[r2SCAN+rVV10] amorphous MoO3 with 4.1 OH per nm² (a model of molybdenum's native oxide), carrying the product of O-H* + MoO2Br2 → O-MoO2Br* + HBr, reaction MoO2Br* + H2 → MoHO2* + HBr, 1.46 nm² cell (remark: one patch of a glass that a learned potential made; the precursor's own reaction is doubtful): H-Br distance at the transition state (a bond that the reaction forms) = 1.58 Å, Mo-H distance at the transition state (a bond that the reaction forms) = 1.79 Å, H-H distance at the transition state (a bond that the reaction breaks) = 1.15 Å, Mo-Br distance at the transition state (a bond that the reaction breaks) = 2.92 Å, lower bound on the transition state's imaginary frequency = 97 cm-1, zero-point correction to the transition-state energy (relative to the separated reactants) = 0.08 eV